Computed values

* GePbCSn (#160), (11-20) slab, film thickness 8.1 Å: DFT (PBEsol) electron affinity 3.98 eV
* α-quartz SiO2 (P3221), (0001) surface, 9.1 Å film: WC electron affinity 4.61 eV [lab value: SiO2 (amorphous): electron affinity 0.9 eV (300 K, approximate)]
* ilmenite LiNbO3, (0001) slab, film thickness 18.9 Å: PBE+D2 electron affinity 2.69 eV [lab value: LiNbO3 (R3c): electron affinity 1.5 eV]
* CuPt-ordered InAlP2, (11-20) slab, film thickness 10.1 Å: HSE06@PBE electron affinity 4.08 eV
* ZrSiC2 (P3m1), (11-20) surface, 8.2 Å film: r2SCAN meta-GGA (remark: doubtful: the cells may differ in a second way, such as a distortion that only some of them made, so their differences needn't come from the stated change) electron affinity 2.96 eV
* zinc-blende HgSe (#216), (110) slab, film thickness 10.9 Å: DFT (PBEsol) electron affinity 4.94 eV
* WSeS (#12), isolated sheet, 1-layer slab: r2SCAN+D3(BJ) electron affinity 3.74 eV
* PtS2, neutral S-on-Pt antisite defect in a sheet, 36-atom simulation cell: DFT (PBE) electron affinity 4.69 eV
* Ga5P4As (Imm2), (100) surface, 3.9 Å film: DFT (PBE) electron affinity 3.65 eV
* Sr3P4 (#43), (010) slab, film thickness 4.3 Å: DFT (PBE) electron affinity 1.87 eV
* BiSbSeTe2 (#160), isolated sheet, N = 2 layers: PBE0@PBE (remark: doubtful) electron affinity 3.78 eV
* Zr3Se2S4 (#2), isolated sheet, N = 2 layers: DFT-LDA electron affinity 5.54 eV